Simulation summary

LaY2Pd (Cmcm) was studied in DFT-r2SCAN, where its resistivity times mean free path along worst axis equals 31.2 ×10⁻¹⁶ Ω m² and its spin polarisation of current equals 9 %.

Within DFT-r2SCAN, RhPtIn (P63/mmc) is found to have a resistivity times mean free path along worst axis of 21.9 ×10⁻¹⁶ Ω m².

Within DFT-r2SCAN, EuPtAl2Ge (I4mm) is found to have a resistivity times mean free path along worst axis of 19.2 ×10⁻¹⁶ Ω m².

Within DFT-r2SCAN, Li3Mn2TiSe6 (C2/m) is found to have a resistivity times mean free path along worst axis of 77.0 ×10⁻¹⁶ Ω m² and a spin polarisation of current of 100 %.

MgTa4Rh5 (P4/mmm) was studied in DFT-r2SCAN, where its resistivity times mean free path along worst axis equals 10.8 ×10⁻¹⁶ Ω m².

Sc8GeTe4Se3 (R-3m) was studied in DFT-r2SCAN, where its resistivity times mean free path along worst axis equals 40.9 ×10⁻¹⁶ Ω m².

Within DFT-r2SCAN, Y5Sc4Pt4 (I4/m) is found to have a resistivity times mean free path along worst axis of 34.1 ×10⁻¹⁶ Ω m² and a spin polarisation of current of 5 %.

Ba2SrGa2 (P-3m1) was studied in DFT-r2SCAN, where its resistivity times mean free path along worst axis equals 249 ×10⁻¹⁶ Ω m².

Mg2ZrRh3 (P-3m1) was studied in DFT-r2SCAN, where its resistivity times mean free path along worst axis equals 19.3 ×10⁻¹⁶ Ω m².

Within DFT-r2SCAN, Mn2BiTe (P-6m2) is found to have a resistivity times mean free path along worst axis of 129 ×10⁻¹⁶ Ω m².

Within DFT-r2SCAN, Ta5B2P (I4/mcm) is found to have a resistivity times mean free path along worst axis of 27.1 ×10⁻¹⁶ Ω m².

Within r²SCAN+rVV10, In12SnBi7 (R-3) is found to have a resistivity times mean free path along worst axis of 24.9 ×10⁻¹⁶ Ω m².

Within DFT-r2SCAN, CaLaPt2Ga2 (P-3m1) is found to have a resistivity times mean free path along worst axis of 20.6 ×10⁻¹⁶ Ω m².

Within DFT-r2SCAN, CrCuAu6 (P4/mmm) is found to have a resistivity times mean free path along worst axis of 15.1 ×10⁻¹⁶ Ω m² and a spin polarisation of current of -9 %.

SrRu4B4 (P42/n) was studied in DFT-r2SCAN, where its resistivity times mean free path along worst axis equals 21.4 ×10⁻¹⁶ Ω m².

Within DFT-r2SCAN, LaCoGeSi (P21/m) is found to have a resistivity times mean free path along worst axis of 30.0 ×10⁻¹⁶ Ω m² and a spin polarisation of current of 34 %.

Ba8IrO2 (C2/m) was studied in r²SCAN+rVV10, where its resistivity times mean free path along worst axis equals 131 ×10⁻¹⁶ Ω m² and its spin polarisation of current equals -1 %.

Y5PSe5 (C2/m) was studied in r²SCAN+rVV10, where its resistivity times mean free path along worst axis equals 32.6 ×10⁻¹⁶ Ω m².

Within DFT-r2SCAN, La3TiAl8 (R3m) is found to have a resistivity times mean free path along worst axis of 32.9 ×10⁻¹⁶ Ω m² and a spin polarisation of current of -49 %.

Within DFT-r2SCAN, Y2RuPt3Si4 (P-4m2) is found to have a resistivity times mean free path along worst axis of 76.8 ×10⁻¹⁶ Ω m².

La3IrAl3Ge2 (P-62m) was studied in DFT-r2SCAN, where its resistivity times mean free path along worst axis equals 50.7 ×10⁻¹⁶ Ω m².

Zr6GaP2 (P-62m) was studied in DFT-r2SCAN, where its resistivity times mean free path along worst axis equals 67.8 ×10⁻¹⁶ Ω m².

Within DFT-r2SCAN, ScMg (P4/nmm) is found to have a resistivity times mean free path along worst axis of 38.5 ×10⁻¹⁶ Ω m² and a spin polarisation of current of -14 %.

La2Co3 (Fdd2) was studied in DFT-r2SCAN, where its resistivity times mean free path along worst axis equals 53.2 ×10⁻¹⁶ Ω m² and its spin polarisation of current equals 91 %.